Simulation summary

| Crystal | Symmetry | System | Theory | Remark | Result | observed |
|---|---|---|---|---|---|---|
| AgCuAl | P3m1 | -2.4% uniaxial strain along [0001] | GGA-PBEsol | doubtful | elastic strain energy 4.289 meV atom⁻¹ | - |
| ordered TiSi₀.₅Ge₀.₅ | Pmmm | -1.2% biaxial strain in the (100) plane | LDA | - | V/N 14.3 Å³/atom | - |
| CdPO₃ | R3 | -1.2% uniaxial strain along [0001] | GGA-PBEsol | - | elastic strain energy 0.358 meV atom⁻¹; uniaxial tensile stress (negative in compression) -0.473 GPa | - |
| ordered Cd₀.₂₅Hg₀.₂₅Zn₀.₅S | Cm | -2.4% biaxial strain in the (010) plane | r²SCAN | - | a 14.55 Å; lattice parameter b 4.076 Å; cell parameter along the c axis 6.699 Å; mass per unit volume 5.388 g/cm^3; ⟨dNN⟩ 2.363 Å; shortest Hg–X distance (X in the first shell) 2.496 Å | - |
| HfZrO4 | I-42m | - | LDA | - | energy relative to the Pmmn ordering -0.212 meV atom⁻¹ | - |
| ordered Zr₀.₅Ti₀.₅O₂ | Pmn2₁ | +2% biaxial strain in the (001) plane, other dimensions held | GGA-PBE | doubtful | hole effective mass mh* harmonically averaged over directions 4.620 m_0 | - |
| Ti3MoCN3 | Amm2 | - | GGA-PBEsol | - | a 2.995 Å; lattice parameter b 5.998 Å; cell parameter along the c axis 8.517 Å; mass per unit volume 6.373 g/cm^3; ⟨dNN⟩ 2.079 Å; shortest Mo–X distance (X in the first shell) 2.069 Å | - |
| ordered Ge₀.₃Si₀.₇ | Cm | - | GGA-PBE | - | V/N 21.4 Å³/atom | - |
| face-centered cubic Pt | - | - | r²SCAN | - | electronic DOS in a window of about ±0.2 eV centered on the Fermi energy 1.772 states/eV per atom; ⟨vF⟩ 4.293 10⁵ m/s; modulus of rigidity (Hill average) 52.53 GPa; E_VRH 148.1 GPa; elastic constant C11 330.6 GPa; elastic constant C12 243.3 GPa | shear modulus = 64 GPa (approximate, sample dependent), Young's modulus = 171 GPa (fcc, 293 K, static), C11 = 346.7 GPa (single crystal, 300 K), C12 = 250.7 GPa (fcc, 298 K) |
| InS | - | free-standing 2D crystal | WC | - | IP 6.33 eV | - |
| BaSrCdAs₂ | P3m1 | - | GGA-PBEsol | - | mass per unit volume 5.420 g/cm^3; ⟨dNN⟩ 2.980 Å; a 4.610 Å; cell parameter along the c axis 8.109 Å; avg. NN distance at the Cd site (3 neighbors) 2.750 Å | - |
| KLiPdBr₄ | Pmmm | - | r²SCAN | doubtful: it includes the strain energy of another functional's geometry | formation energy -1.29 eV per atom | - |
| hcp Ru | - | +2.25% biaxial strain in the (0001) plane | r²SCAN | - | frequency of the lowest Γ-point optical mode (negative values denote imaginary frequencies) 190.6 1/cm | - |
| TaNb₂MoC₃ | R3m | - | MACE-MPA-0 (machine-learned potential) | - | formation energy -0.48 eV per atom | - |
| TiZr₂Zn | R3̄m | - | SevenNet-l3i5 (machine-learned potential) | - | elastic constant C11 123.1 GPa; elastic constant C12 90.32 GPa; elastic constant C13 80.81 GPa; elastic constant C33 132.8 GPa; elastic constant C44 7.05 GPa; ω_max(Γ) of the simulation cell 190.3 1/cm | - |
| MnCl₂ | P3̄m1 | - | rSCAN | not the ground state | net spin moment 1.67 Bohr magnetons per atom | - |